Simulation summary

According to PBEsol on HSE06 geometries, Os on Al's site in alpha-Al2O3 in R-3c (charge +3, spin 1, about C1 symmetry, nucleus: O with 1 Os at 1.83 Å and 3 Al at 1.93 to 2.17 Å, 1.83 Å from the atom with the most spin) has an isotropic ¹⁷O hyperfine constant A_iso of -0.89 MHz, an electron–nuclear dipolar coupling constant T for ¹⁷O (A∥ = A_iso + 2T) of -7.99 MHz and an integrated spin magnetization in the atom's Voronoi volume of 0.120 electrons.
According to r²SCAN on HSE06 geometries, the Cl_O-Ta_Zr complex in m-ZrO2 (charge +1, spin 1/2, on the O site with 3 Zr at a mean 2.09 Å, about C1 symmetry, nucleus: O with 1 Ta at 2.03 Å and 3 Zr at 2.17 to 2.30 Å, 2.03 Å from the atom with the most spin) (remark: in a test radical the isotropic part was over 25% off the all-electron value) has an isotropic ¹⁷O hyperfine constant A_iso of -5.78 MHz and an electron–nuclear dipolar coupling constant T for ¹⁷O (A∥ = A_iso + 2T) of -8.33 MHz.
At the r²SCAN on HSE06 geometries level, the Ca_Hf-Sn_Hf complex in m-HfO2 (charge -1, spin 1/2, about C1 symmetry, nucleus: O with 1 Sn at 2.00 Å, 1 Hf at 2.09 Å, 1 O at 2.16 Å and 1 Ca at 2.44 Å, with the most spin) (remark: this charge is never the stable one; in a test radical the isotropic part was over 25% off the all-electron value) shows an isotropic ¹⁷O hyperfine constant A_iso of -71.2 MHz and an electron–nuclear dipolar coupling constant T for ¹⁷O (A∥ = A_iso + 2T) of -75.4 MHz.